First-principles data

zinc-blende indium monophosphide (F-43m), I replacing P
functional: r²SCAN+rVV10
Q_Bader(I), q = +2: -0.46 e